Simulation summary

Formula & Space group & Case & Method & Remark & Result \\
\hline
wurtzite GaN & P63mc & interstitial Ga, charge +2, spin 1/2, about C3v symmetry, nucleus: N with 4 Ga at 1.94 to 1.95 Å, 4.91 Å from the atom with the most spin, mean of 3 alike & r2SCAN on HSE06 geometries & - & quadrupole coupling eQVzz/h of ¹⁴N 0.18 MHz; net spin on the atom (in its Voronoi cell) 0.010 electrons \\
anatase TiO₂ & I4₁/amd & substitutional N on the O site, charge +2, spin 1/2, about Cs symmetry, nucleus: N with 1 O at 1.37 Å and 3 Ti at 1.97 to 2.69 Å, part of the defect and with the most spin & r2SCAN on HSE06 geometries & this charge is never the stable one; the sign means little, as η is near 1 & quadrupole coupling eQVzz/h of ¹⁴N -4.86 MHz \\
sinoite (Si₂N₂O) & - & O on the N site neighboring a Si vacancy defect, charge 0, spin 1/2, about C1 symmetry, nucleus: N with 1 N at 1.39 Å and 2 Si at 1.85 to 1.93 Å, with the most spin & r2SCAN on HSE06 geometries & - & quadrupole coupling eQVzz/h of ¹⁴N 3.91 MHz; net spin on the atom (in its Voronoi cell) 0.535 electrons \\
AlN & - & N on the Al site, charge +3, spin 1/2, about Cs symmetry, nucleus: N with 3 N at 1.31 to 1.38 Å, part of the defect, 2.82 Å from the atom with the most spin & r2SCAN on HSE06 geometries & - & quadrupole coupling eQVzz/h of ¹⁴N -0.60 MHz; net spin on the atom (in its Voronoi cell) 0.011 electrons \\
beta-Si₃N₄ & - & substitutional Pt on the Si site, charge -1, spin 1/2, about C1 symmetry, nucleus: N with 2 Si at 1.66 to 1.67 Å and 1 Pt at 1.97 Å, 1.97 Å from the atom with the most spin & r2SCAN on HSE06 geometries & - & quadrupole coupling eQVzz/h of ¹⁴N -2.02 MHz; net spin on the atom (in its Voronoi cell) 0.056 electrons \\
BN & F4̄3m & native N interstitial, charge +1, spin 1, about D2d symmetry, nucleus: N with 1 N at 1.24 Å and 2 B at 1.49 Å, part of the defect and with the most spin, mean of 2 alike & r2SCAN on HSE06 geometries & - & quadrupole coupling eQVzz/h of ¹⁴N -1.54 MHz; net spin on the atom (in its Voronoi cell) 0.727 electrons \\
alpha-quartz SiO₂ & - & substitutional N on the O site neighboring the F interstitial, charge +1, spin 1/2, about C1 symmetry, nucleus: N with 1 F at 1.33 Å and 2 Si at 1.84 to 1.85 Å, part of the defect and with the most spin & DD-PBE0 on HSE06 geometries & the sign means little, as η is near 1 & quadrupole coupling eQVzz/h of ¹⁴N 6.02 MHz \\
diamond cubic Si & Fd-3m & N on Si's site next to Zn on Si's site, charge 0, spin 1/2, about Cs symmetry, nucleus: N with 3 Si at 1.90 Å, part of the defect, 4.1 Å from the atom with the most spin & r2SCAN on HSE06 geometries & - & quadrupole coupling eQVzz/h of ¹⁴N -2.15 MHz; net spin on the atom (in its Voronoi cell) 0.007 electrons \\
ZnO & - & substitutional N on the O site neighboring the H interstitial, charge +1, spin 1/2, about Cs symmetry, nucleus: N with 1 H at 1.03 Å and 3 Zn at 1.98 to 2.30 Å, part of the defect and with the most spin & HSE & the sign means little, as η is near 1 & quadrupole coupling eQVzz/h of ¹⁴N 4.78 MHz; field-gradient asymmetry η 0.97 \\
4H-SiC & - & native C interstitial neighboring the N interstitial, 4H polytype, charge 0, spin 1/2, about C1 symmetry, nucleus: N with 1 C at 1.43 Å and 2 Si at 1.65 to 1.72 Å, part of the defect, 2.22 Å from the atom with the most spin & DD-PBE0 on HSE06 geometries & this charge is never the stable one; the sign means little, as η is near 1 & quadrupole coupling eQVzz/h of ¹⁴N 2.86 MHz \\
monoclinic HfO₂ & - & substitutional F on the O site neighboring the N interstitial, charge +1, spin 1/2, on the O site with 3 Hf at a mean 2.08 Å, about C1 symmetry, nucleus: N with 1 O at 1.39 Å and 4 Hf at 2.20 to 2.92 Å, part of the defect and with the most spin & r2SCAN on HSE06 geometries & this charge is never the stable one & quadrupole coupling eQVzz/h of ¹⁴N -6.05 MHz; net spin on the atom (in its Voronoi cell) 0.712 electrons \\